Formula; Symmetry; Functional; Electron effective mass [m₀]
FeS₆F₂; P1̄, no. 2; r²SCAN+rVV10; 1.10